Compound; Symmetry; Theory; Computed lowest direct bandgap [eV]; Computed band gap with SOC [eV]
Ca2NbO6Rh; P2_1/c, no. 14; HSE06; 2.70; 2.66